Simulation summary

With r2SCAN, we obtain for the complex formed by a substitutional oxygen impurity at the nitrogen site and hydrogen in an interstitial position in alpha-GaN (M_tot = 1 μ_B at q = +1, M_tot = 0 μ_B at q = 0, metastable state at q = 0) (remark: one charge is never the lowest (negative U); the pair isn't bound at some charges; one charge would lose its carrier to a band; from an extrapolated curve; such values missed their lab check) an E(q = 0, Req of q = +1) − E(q = 0, Req of q = 0) of 0.46 eV and a mean number of phonons emitted (Huang–Rhys factor) on relaxing in charge state 0 from the charge +1 geometry of 13.
Calculations on the complex formed by beryllium at a substitutional site and hydrogen in an interstitial position in C [Fd-3m] (net spin moment: 1 μB for charge 0, 0 μB for charge -1) with HISS (remark: such values missed their lab check) yield an E(q = 0, Req of q = -1) − E(q = 0, Req of q = 0) of 0.36 eV, a mean number of phonons emitted (Huang–Rhys factor) on relaxing in charge state 0 from the charge -1 geometry of 3.6, an effective phonon energy at charge 0, 0/-1 configuration coordinate of 100 meV, an E(q = -1, Req of q = 0) − E(q = -1, Req of q = -1) of 0.46 eV, a mean number of phonons emitted (Huang–Rhys factor) on relaxing in charge state -1 from the charge 0 geometry of 3.5 and an effective phonon energy at charge -1, 0/-1 configuration coordinate of 131 meV.
With r2SCAN, we obtain for a substitutional carbon impurity at the oxygen site in cassiterite (SnO2) (net spin moment: 0 μB for charge 0, 1 μB for charge -1) (remark: one charge is never the lowest (negative U); a lower electronic state was found; such values missed their lab check) an E(q = 0, Req of q = -1) − E(q = 0, Req of q = 0) of 0.71 eV, a mean number of phonons emitted (Huang–Rhys factor) on relaxing in charge state 0 from the charge -1 geometry of 17, an effective phonon energy at charge 0, 0/-1 configuration coordinate of 32 meV, an E(q = -1, Req of q = 0) − E(q = -1, Req of q = -1) of 0.74 eV, a mean number of phonons emitted (Huang–Rhys factor) on relaxing in charge state -1 from the charge 0 geometry of 17 and an effective phonon energy at charge -1, 0/-1 configuration coordinate of 34 meV.
With HISS, we obtain for the complex formed by a substitutional beryllium impurity at the aluminum site and a missing nitrogen atom in 2H-AlN (net spin moment: 1 μB for charge +1, 0 μB for charge 0) (remark: such values missed their lab check) an E(q = +1, Req of q = 0) − E(q = +1, Req of q = +1) of 1.21 eV, a mean number of phonons emitted (Huang–Rhys factor) on relaxing in charge state +1 from the charge 0 geometry of 30, an effective phonon energy at charge +1, +1/0 configuration coordinate of 35 meV, an E(q = 0, Req of q = +1) − E(q = 0, Req of q = 0) of 1.29 eV, a mean number of phonons emitted (Huang–Rhys factor) on relaxing in charge state 0 from the charge +1 geometry of 27 and an effective phonon energy at charge 0, +1/0 configuration coordinate of 43 meV.
With DD-r2SCAN, we obtain for a substitutional rhodium impurity at the gallium site in beta-Ga2O3 [C2/m] (at the Ga site with 6 O neighbors (average distance 2.00 Å), spin moment 1 μB in the +1 charge state and 0 μB in the 0 charge state) (remark: such values missed their lab check) an E(q = +1, Req of q = 0) − E(q = +1, Req of q = +1) of 0.79 eV, a mean number of phonons emitted (Huang–Rhys factor) on relaxing in charge state +1 from the charge 0 geometry of 13, an effective phonon energy at charge +1, +1/0 configuration coordinate of 53 meV, an E(q = 0, Req of q = +1) − E(q = 0, Req of q = 0) of 0.81 eV, a mean number of phonons emitted (Huang–Rhys factor) on relaxing in charge state 0 from the charge +1 geometry of 13 and an effective phonon energy at charge 0, +1/0 configuration coordinate of 53 meV.
Calculations on a missing silicon atom in zircon (ZrSiO4) (M_tot = 0 μ_B at q = -2, M_tot = 1 μ_B at q = -3, metastable state at q = -2) with HISS (remark: one charge is never the lowest (negative U); a lower electronic state was found; such values missed their lab check) yield an E(q = -2, Req of q = -3) − E(q = -2, Req of q = -2) of 3.05 eV and an E(q = -3, Req of q = -2) − E(q = -3, Req of q = -3) of 4.99 eV.
Calculations on Hf on Si's site next to interstitial F in alpha-quartz SiO2 [P3221] (net spin 1 μB at charge 0 and 0 μB at charge -1, in a metastable form at charge 0) with DD-r2SCAN (remark: such values missed their lab check) yield an E(q = 0, Req of q = -1) − E(q = 0, Req of q = 0) of 1.90 eV, a mean number of phonons emitted (Huang–Rhys factor) on relaxing in charge state 0 from the charge -1 geometry of 50, an effective phonon energy at charge 0, 0/-1 configuration coordinate of 33 meV, an E(q = -1, Req of q = 0) − E(q = -1, Req of q = -1) of 2.24 eV, a mean number of phonons emitted (Huang–Rhys factor) on relaxing in charge state -1 from the charge 0 geometry of 65 and an effective phonon energy at charge -1, 0/-1 configuration coordinate of 31 meV.
With DD-r2SCAN, we obtain for the complex formed by a substitutional nitrogen impurity at the oxygen site and a missing oxygen atom in m-HfO2 (on O bonded to 4 Hf at 2.20 Å on average and O bonded to 4 Hf at 2.20 Å on average, magnetization 1 μB per cell at charge 0 and 0 μB per cell at charge -1, not the lowest-energy form at charge 0) (remark: such values missed their lab check) an E(q = 0, Req of q = -1) − E(q = 0, Req of q = 0) of 0.99 eV, a mean number of phonons emitted (Huang–Rhys factor) on relaxing in charge state 0 from the charge -1 geometry of 29, an effective phonon energy at charge 0, 0/-1 configuration coordinate of 27 meV, an E(q = -1, Req of q = 0) − E(q = -1, Req of q = -1) of 0.97 eV, a mean number of phonons emitted (Huang–Rhys factor) on relaxing in charge state -1 from the charge 0 geometry of 28 and an effective phonon energy at charge -1, 0/-1 configuration coordinate of 28 meV.
Calculations on a substitutional phosphorus impurity at the sulfur site in zincblende ZnS [F-43m] (net spin moment: 1 μB for charge +2, 0 μB for charge +1) with HISS (remark: one charge is never the lowest (negative U); such values missed their lab check) yield an E(q = +2, Req of q = +1) − E(q = +2, Req of q = +2) of 0.65 eV, a mean number of phonons emitted (Huang–Rhys factor) on relaxing in charge state +2 from the charge +1 geometry of 42, an effective phonon energy at charge +2, +2/+1 configuration coordinate of 14 meV, an E(q = +1, Req of q = +2) − E(q = +1, Req of q = +1) of 0.86 eV, a mean number of phonons emitted (Huang–Rhys factor) on relaxing in charge state +1 from the charge +2 geometry of 41 and an effective phonon energy at charge +1, +2/+1 configuration coordinate of 20 meV.
Calculations on the complex formed by gold at a substitutional site and nitrogen at a substitutional site in diamond cubic Si (net spin moment: 1 μB for charge +1, 2 μB for charge 0) with DD-r2SCAN (remark: the spin is unsure; such values missed their lab check) yield an E(q = +1, Req of q = 0) − E(q = +1, Req of q = +1) of 0.10 eV, a mean number of phonons emitted (Huang–Rhys factor) on relaxing in charge state +1 from the charge 0 geometry of 5.2, an effective phonon energy at charge +1, +1/0 configuration coordinate of 19 meV, an E(q = 0, Req of q = +1) − E(q = 0, Req of q = 0) of 0.11 eV, a mean number of phonons emitted (Huang–Rhys factor) on relaxing in charge state 0 from the charge +1 geometry of 5.7 and an effective phonon energy at charge 0, +1/0 configuration coordinate of 19 meV.
Calculations on a substitutional silver impurity at the titanium site in tetragonal SrTiO3 (net spin moment: 0 μB for charge +1, 1 μB for charge 0) with HSE06 (remark: the same atoms are lower as another defect; one charge is never the lowest (negative U); depends on the cell's size; may include a distortion of the host itself; such values missed their lab check) yield an E(q = +1, Req of q = 0) − E(q = +1, Req of q = +1) of 1.00 eV, a mean number of phonons emitted (Huang–Rhys factor) on relaxing in charge state +1 from the charge 0 geometry of 20, an effective phonon energy at charge +1, +1/0 configuration coordinate of 42 meV, an E(q = 0, Req of q = +1) − E(q = 0, Req of q = 0) of 1.14 eV, a mean number of phonons emitted (Huang–Rhys factor) on relaxing in charge state 0 from the charge +1 geometry of 22 and an effective phonon energy at charge 0, +1/0 configuration coordinate of 44 meV.
With HSE06, we obtain for a substitutional arsenic impurity at the aluminum site in alpha-Al2O3 [R-3c] (M_tot = 1 μ_B at q = -3, M_tot = 0 μ_B at q = -4, metastable state at q = -4) (remark: one charge is never the lowest (negative U); an unsure charge correction; such values missed their lab check) an E(q = -3, Req of q = -4) − E(q = -3, Req of q = -3) of 1.77 eV, a mean number of phonons emitted (Huang–Rhys factor) on relaxing in charge state -3 from the charge -4 geometry of 43, an effective phonon energy at charge -3, -3/-4 configuration coordinate of 35 meV, an E(q = -4, Req of q = -3) − E(q = -4, Req of q = -4) of 1.83 eV, a mean number of phonons emitted (Huang–Rhys factor) on relaxing in charge state -4 from the charge -3 geometry of 40 and an effective phonon energy at charge -4, -3/-4 configuration coordinate of 39 meV.
Calculations on vanadium (V, which isn't a vacancy) on Si's site next to a vacancy of C in 4H-SiC [P63mc] (on the hexagonal site of C and the quasi-cubic site of Si, net spin 1 μB at charge +2 and 2 μB at charge +1, in a metastable form at charge +1) with r2SCAN (remark: such values missed their lab check) yield an E(q = +2, Req of q = +1) − E(q = +2, Req of q = +2) of 0.33 eV, a mean number of phonons emitted (Huang–Rhys factor) on relaxing in charge state +2 from the charge +1 geometry of 6.3, an effective phonon energy at charge +2, +2/+1 configuration coordinate of 43 meV, an E(q = +1, Req of q = +2) − E(q = +1, Req of q = +1) of 0.35 eV, a mean number of phonons emitted (Huang–Rhys factor) on relaxing in charge state +1 from the charge +2 geometry of 6.8 and an effective phonon energy at charge +1, +2/+1 configuration coordinate of 44 meV.
Calculations on the complex formed by aluminum at a substitutional site and sulfur at a substitutional site in diamond-cubic Ge (net spin moment: 1 μB for charge 0, 0 μB for charge -1) with DD-r2SCAN (remark: it has rearranged away from the named sites; such values missed their lab check) yield an E(q = -1, Req of q = 0) − E(q = -1, Req of q = -1) of 0.19 eV.
With r2SCAN, we obtain for the complex formed by a substitutional magnesium impurity at the zinc site and a substitutional nitrogen impurity at the oxygen site in InGaZnO4 [P2/m] (cation-ordered model, O sublattice site surrounded by 2 Ga + 2 Zn at 1.99 Å on average, spin moment 1 μB at charge +2 and 0 μB at charge +1, higher-energy local minimum at charge +1) (remark: one charge is never the lowest (negative U); the pair isn't bound at some charges; from an extrapolated curve; such values missed their lab check) an E(q = +2, Req of q = +1) − E(q = +2, Req of q = +2) of 1.06 eV and a mean number of phonons emitted (Huang–Rhys factor) on relaxing in charge state +2 from the charge +1 geometry of 27.
Calculations on carbon in an interstitial position in monoclinic ZrO2 [P21/c] (M_tot = 1 μ_B at q = +3, M_tot = 0 μ_B at q = +2, metastable state at q = +3) with HISS (remark: one charge is never the lowest (negative U); such values missed their lab check) yield an E(q = +3, Req of q = +2) − E(q = +3, Req of q = +3) of 1.47 eV, a mean number of phonons emitted (Huang–Rhys factor) on relaxing in charge state +3 from the charge +2 geometry of 32, an effective phonon energy at charge +3, +3/+2 configuration coordinate of 42 meV, an E(q = +2, Req of q = +3) − E(q = +2, Req of q = +2) of 1.78 eV, a mean number of phonons emitted (Huang–Rhys factor) on relaxing in charge state +2 from the charge +3 geometry of 33 and an effective phonon energy at charge +2, +3/+2 configuration coordinate of 51 meV.
Calculations on interstitial C in AlSb [F-43m] with r2SCAN+rVV10 with HSE06 band edges (remark: a lower state may be missing; a charge may not be stable; unreliable, as a larger cell changes the relaxation energy greatly) yield a Franck–Condon relaxation energy on hole trapping by the -1 charge state of 0.35 eV.
Calculations on a vacancy of P in zinc-blende GaP [F-43m] (net spin 1 μB at charge 0 and 0 μB at charge -1) with r2SCAN (remark: one charge is never the lowest (negative U); such values missed their lab check) yield an E(q = 0, Req of q = -1) − E(q = 0, Req of q = 0) of 0.44 eV and an E(q = -1, Req of q = 0) − E(q = -1, Req of q = -1) of 0.75 eV.
With r2SCAN, we obtain for Au on Hf's site in HfZrO4 [Pc] (net spin 0 μB at charge -1 and 1 μB at charge -2) (remark: such values missed their lab check) an E(q = -1, Req of q = -2) − E(q = -1, Req of q = -1) of 1.08 eV, a mean number of phonons emitted (Huang–Rhys factor) on relaxing in charge state -1 from the charge -2 geometry of 20, an effective phonon energy at charge -1, -1/-2 configuration coordinate of 47 meV, an E(q = -2, Req of q = -1) − E(q = -2, Req of q = -2) of 1.16 eV, a mean number of phonons emitted (Huang–Rhys factor) on relaxing in charge state -2 from the charge -1 geometry of 23 and an effective phonon energy at charge -2, -1/-2 configuration coordinate of 44 meV.
With HISS, we obtain for a substitutional boron impurity at the magnesium site in MgO [Fm-3m] (net spin moment: 1 μB for charge 0, 0 μB for charge -1) (remark: a lower electronic state was found; such values missed their lab check) an E(q = 0, Req of q = -1) − E(q = 0, Req of q = 0) of 3.11 eV and an E(q = -1, Req of q = 0) − E(q = -1, Req of q = -1) of 2.05 eV.
Calculations on a substitutional osmium impurity at the germanium site in rutile GeO2 [P42/mnm] (net spin moment: 3 μB for charge +1, 2 μB for charge 0) with HISS (remark: the spin is unsure; such values missed their lab check) yield an E(q = +1, Req of q = 0) − E(q = +1, Req of q = +1) of 0.78 eV, a mean number of phonons emitted (Huang–Rhys factor) on relaxing in charge state +1 from the charge 0 geometry of 11, an effective phonon energy at charge +1, +1/0 configuration coordinate of 62 meV, an E(q = 0, Req of q = +1) − E(q = 0, Req of q = 0) of 0.79 eV, a mean number of phonons emitted (Huang–Rhys factor) on relaxing in charge state 0 from the charge +1 geometry of 11 and an effective phonon energy at charge 0, +1/0 configuration coordinate of 62 meV.
With DD-r2SCAN, we obtain for a substitutional antimony impurity at the silicon site in sinoite (Si2N2O) (net spin moment: 0 μB for charge -1, 1 μB for charge -2) (remark: one charge is never the lowest (negative U); the same atoms are lower as another defect; such values missed their lab check) an E(q = -1, Req of q = -2) − E(q = -1, Req of q = -1) of 1.82 eV, a mean number of phonons emitted (Huang–Rhys factor) on relaxing in charge state -1 from the charge -2 geometry of 58, an effective phonon energy at charge -1, -1/-2 configuration coordinate of 28 meV, an E(q = -2, Req of q = -1) − E(q = -2, Req of q = -2) of 1.57 eV, a mean number of phonons emitted (Huang–Rhys factor) on relaxing in charge state -2 from the charge -1 geometry of 36 and an effective phonon energy at charge -2, -1/-2 configuration coordinate of 39 meV.
With HISS, we obtain for a substitutional nitrogen impurity at the oxygen site in bixbyite In2O3 [Ia-3] (net spin moment: 0 μB for charge +1, 1 μB for charge 0) (remark: one charge is never the lowest (negative U); a lower electronic state was found; such values missed their lab check) an E(q = +1, Req of q = 0) − E(q = +1, Req of q = +1) of 2.28 eV.
With DD-r2SCAN, we obtain for a missing oxygen atom in ceria (CeO2) (net spin moment: 0 μB for charge +2, 1 μB for charge +1) (remark: from an extrapolated curve; such values missed their lab check) an E(q = +1, Req of q = +2) − E(q = +1, Req of q = +1) of 0.50 eV and a mean number of phonons emitted (Huang–Rhys factor) on relaxing in charge state +1 from the charge +2 geometry of 9.5.